Computed values

Compound; Space group; System; Method; Remark; Defect formation enthalpy ΔHf [eV]
InGa5N5Sb; P3m1; F_{i}^0 defect, 36-atom host supercell, chemical potentials taken from the elemental phases; hybrid DFT (HSE06); doubtful: it includes the strain energy of another functional's geometry; -3.59
Fe-Pt-Pd compound FePtPd2; P4/mmm; Pd_{Fe}^0 defect, 32-atom host supercell, chemical potentials taken from the elemental phases; PET-OMat-S (machine-learned potential); -; 0.36
Pd-Au-Cu-In compound PdAu3Cu2In3; P-62m; V_{In}^0 defect, 27-atom host supercell, chemical potentials taken from the elemental phases; DFT (PBEsol); -; 0.92
CdHg3Zn3Te7; R3m; neutral Hg-on-Zn antisite (site 2 of 3), 42-atom cell, from the pure elements; DFT (r2SCAN); -; 0.64